Calculated properties

Ti2VNb2Cr2 in C2/m / DFT-LDA (remark: doubtful: it includes the strain energy of another functional's geometry) / alloy formation enthalpy from the C2/m parent compounds Ti3Nb2Cr2 and V3Nb2Cr2 23.35 meV atom⁻¹
TiV2Nb2Cr2 in C2/m / mBEEF (remark: doubtful: it includes the strain energy of another functional's geometry) / alloy formation enthalpy from the C2/m parent compounds Ti3Nb2Cr2 and V3Nb2Cr2 -10.96 meV atom⁻¹